Calculations on the (010) surface plane of orthorhombic NiPtCo (space group Imm2) (7.3 Å film) with PBE yield a work function φ of 4.87 eV. In experiments on the (111) surface of W (Im-3m), the work function is 4.35 eV (single crystal, (111) face). With r2SCAN+SOC, we obtain for the (111) surface plane of bcc W (15.6 Å film) a work function φ of 4.32 eV. Calculations on a two-dimensional (2D) nanosheet of rhombohedral InSbTe₃ (space group R3m) (3 layers) with PBE+D4 (remark: doubtful) yield a work function φ of 4.47 eV. Calculations on a two-dimensional (2D) nanosheet of 3R-NbS₂ (1 layer) with rev-vdW-DF2 yield a work function φ of 6.30 eV.